First-principles data

Compound & Space group & System & Theory & Remark & Result \\
\hline
Cr atom inserted into amorphous Si$_3$N$_4$ & - & q = +1, average of the lowest-energy sites of the cells & DFT (r2SCAN) & a learned potential made the glass; the guest binds to a flaw of the glass in some cells & Bader partial charge of chromium 1.25 e; net magnetic moment (spin) 4 μ_B \\
TiTaN$_2$ & I4$_1$/amd & Cr hopping between interstitial positions, ordered alloy & DFT (r2SCAN) & - & net Bader charge of the Cr atom in the transition state 0.56 e; transition-state chromium magnetic moment 0 μ_B; V$_{rel}$ (saddle point) 16.9 Å^3; minimum Cr-N distance at the transition state 1.87 Å; minimum Cr-Ti distance at the transition state 1.93 Å; minimum Cr-Ta distance at the transition state 2.38 Å \\
one Cr atom on free-standing monolayer 1H-MoS$_2$ with one S vacancy in the top face, under 2% biaxial tensile strain & - & adatom arriving from the upper side, at its relaxed position & r2SCAN+rVV10 & - & Bader partial charge of chromium 0.72 e; atomic moment of chromium by Hirshfeld analysis 4.13 μ_B; net magnetic moment (spin) 4 μ_B; minimum Cr–Mo separation 2.71 Å \\
HfC & Fm-3m & Cr on Hf's site & DFT (r2SCAN) & - & partial charge on chromium from Bader analysis 1.36 e; Cr magnetic moment 2.42 μ_B; V$_{rel}$ -5.1 Å^3; nearest Cr–C separation 2.29 Å \\